Formula, Symmetry, Functional, E_f [eV/atom]
GaAl2BP4, Pm, PET-OMat-S (machine-learned potential), -0.37